crystal	symmetry	system	theory	result
(010) Cu1 Se3 Sr1 Y1 surface	P21/m	8.1 Å thick	DFT (PBEsol)	surface energy 0.75 J/m^2
Cs5CuO2Te	P4/mmm	neutral Cu vacancy, 36-atom cell	r2SCAN meta-GGA	average outward relaxation of the first-neighbor shell around the defect 0.368 Å; maximum displacement of a host atom from its unrelaxed position 0.368 Å
Ga4Ge2SeS	I-4	-	r2SCAN meta-GGA	me* 0.07 m₀
(10-11) Co2 Ni2 Pd1 surface	R-3m	8.8 Å thick	r2SCAN+rVV10	work function 4.64 eV
As6 Ga4 In3 P1	Cm	substitutional Zn on the Ga site (site 3 of 4), on 1 of 12 sublattice sites	HSE06 hybrid DFT	calculated largest eigenvalue gap in the neighborhood of the Fermi level 0.520 eV; calculated energy separation between the highest filled and lowest empty states 0.000 eV
(110) Al5 Ir1 Ni2 Rh2 surface	P4/mmm	4.2 Å thick	r2SCAN meta-GGA	mean distance to the closest neighbouring atom 2.485 Å; extent of the slab's atomic coordinates along the surface normal 2.265 Å; shortest interatomic distance 2.437 Å
Ag1 Cs3 F4	Immm	neutral Cs vacancy (8-fold site), 32-atom host supercell	r2SCAN+D3(BJ)-ATM	net magnetic moment of the simulation cell (spin only) 1 μ_B; maximum local spin moment 0.294 μ_B
Sc3Au2Cu	P4/mmm	(110) surface, 11.7 Å film	rev-vdW-DF2	near-Fermi-level density of states (DOS, window half-width ≈ 0.2 eV) 0.839 states/eV per atom
(010) Ga5 Ni1 Pd1 Sr1 surface	Imm2	10.7 Å thick	BEEF-vdW	work function 4.06 eV
(10-10) Hf2 N4 Zr3 surface	P-3m1	11.1 Å thick	BEEF-vdW	near-Fermi-level density of states (DOS, window half-width ≈ 0.2 eV) 0.570 states/eV per atom
BaSi2 (barium silicide)	P4332	neutral native Si interstitial, 24-atom host supercell	r2SCAN meta-GGA	maximum displacement of a host atom from its unrelaxed position 1.259 Å
Y3Sc2	C2/c	(001) surface, 4.1 Å film	HSE06 hybrid DFT	near-Fermi-level density of states (DOS, window half-width ≈ 0.2 eV) 1.096 states/eV per atom